DFT results

TiN (100), bare, reaction RuO4 → RuO3* + O* at a full inhibitor layer of 1-octanethiol (bound by OctSH → C8H17S* + ½ H2; 5.6 per nm²), less one molecule per cell,, 1.78 nm² supercell / optB88-vdW//r2SCAN+rVV10 (remark: not checked against measurements; from a constrained structure, not a true saddle; the reference layer relaxed to a lower form) / ETS − E(separated reactants) -4.13 eV / barrier height measured from the adsorbed state 1.09 eV / inhibitor-induced shift in transition-state energy (inhibited minus uninhibited surface, each at its best site) 1.94 eV
bare Ru(0001), reaction HfCl4 → HfCl3* + Cl* at a full inhibitor layer of 1,3-diisopropylimidazol-2-ylidene (bound by IiPr → C9H15N2* + ½ H2; 1.9 per nm²), 1.57 nm² cell / rev-vdW-DF2//r2SCAN+rVV10 (remark: not checked against measurements; an unconfirmed saddle; the inhibitors move aside, over an unknown barrier) / ETS − E(separated reactants) 1.06 eV / barrier height measured from the adsorbed state 1.48 eV / inhibitor-induced shift in transition-state energy (inhibited minus uninhibited surface, each at its best site) 3.38 eV
bare Cu(111), reaction Ru(C6H6)(chd) → C12H13Ru* + H* (by C-H scission; Ru(C6H6)(chd) = (benzene)(1,3-cyclohexadiene)ruthenium) at a full inhibitor layer of butanethiol (bound by BuSH → C4H9S* + ½ H2; 6.1 per nm²), 1.48 nm² cell / r2SCAN+rVV10 (remark: not checked against measurements; a surface atom is drawn up, over an unknown barrier; from a constrained structure, not a true saddle) / ETS − E(separated reactants) 4.61 eV / barrier height measured from the adsorbed state 4.99 eV / inhibitor-induced shift in transition-state energy (inhibited minus uninhibited surface, each at its best site) 4.63 eV
clean W(110), reaction AlCl3 → AlCl3* (between the inhibitors) at a full inhibitor layer of butanethiol (bound by BuSH → C4H9S* + ½ H2; 6.1 per nm²), less one molecule per cell,, 1.48 nm² supercell / r2SCAN+rVV10 (remark: not checked against measurements; the inhibitors move aside, over an unknown barrier; the reference layer relaxed to a lower form; the top may be a constrained point on the way into the layer) / ETS − E(separated reactants) 0.32 eV / barrier height measured from the adsorbed state 0.84 eV
bare amorphous HfO2, reaction [C4H9S]* + Ru(tmm)(CO)3 → [C4H9S]Ru(tmm)(CO)2* + CO (Ru(tmm)(CO)3 = tricarbonyl(trimethylenemethane)ruthenium) at a full inhibitor layer of butanethiol (bound by BuSH → C4H9S* + H*; 0.8 per nm²), 1.19 nm² cell / ωB97M-V//r2SCAN+rVV10 (remark: not checked against measurements; an unconfirmed saddle; one patch of a glass that a learned potential made) / ETS − E(separated reactants) 0.49 eV / barrier height measured from the adsorbed state 1.68 eV
dehydrated a-SiO₂ (1.4 free OH nm⁻², strained and exposed Si), reaction [C2H6N]* + Ru(tmm)(CO)3 → [C2H6N]Ru(tmm)(CO)2* + CO (Ru(tmm)(CO)3 = tricarbonyl(trimethylenemethane)ruthenium) at a full inhibitor layer of (dimethylamino)trimethylsilane (bound by SiMe3(NMe2) → SiC3H9* + C2H6N*; 0.7 per nm²), 1.45 nm² supercell / r2SCAN+rVV10 (remark: not checked against measurements; an unconfirmed saddle; one patch of a glass that a learned potential made; the slab has a lower form) / ETS − E(separated reactants) 1.55 eV / barrier height measured from the adsorbed state 2.30 eV